formula & symmetry & functional & remark & formation energy from the elements [eV atom⁻¹] & observed \\
\hline
LuY$_{2}$Fr$_{3}$S$_{6}$ & C2/m, monoclinic & PET-MAD-S 1.6+D3(BJ) (machine-learned potential) & - & -2.13 & - \\
Ir$_{2}$Ba$_{2}$BGe$_{2}$ & C2/m, monoclinic & r2SCAN+SOC & doubtful: it includes the strain energy of another functional's geometry & -0.71 & - \\
Cu$_{2}$GeTe$_{3}$ & Cmc2$_{1}$, orthorhombic & DFT (PBEsol) & - & -0.04 & Cu2GeTe3 (phase not stated): formation enthalpy = -92 kJ/mol (298 K, EMF) \\
Sn4Si3Ge5 & Cm & LAK & doubtful: it includes the strain energy of another functional's geometry & 0.14 & - \\
Bi$_{2}$InSc$_{3}$O$_{4}$ & Amm2, orthorhombic & DFT (r2SCAN) & - & -2.34 & - \\
In$_{2}$SbAsS$_{6}$Se$_{2}$ & P1, triclinic & DFT (r2SCAN) & - & -0.33 & - \\
AlZnFe$_{2}$ & I$\bar{4}$m2, tetragonal & r2SCAN+rVV10 & - & -0.09 & - \\
Lu2MoO6 & I-42m & hybrid DFT (HSE06) & - & -2.93 & - \\
In5Sn3 & P4/mmm & r2SCAN+SOC & doubtful: it includes the strain energy of another functional's geometry & 0.09 & - \\
RhLaAsF & P4/nmm, tetragonal & AM05 & doubtful: it includes the strain energy of another functional's geometry & -2.03 & - \\
Sc$_{4}$Sb$_{3}$AsO$_{12}$ & R3m, rhombohedral & hybrid DFT (HSE06) & - & -2.45 & - \\
La3Al2Ga2 & Immm & BLYP & - & -0.56 & - \\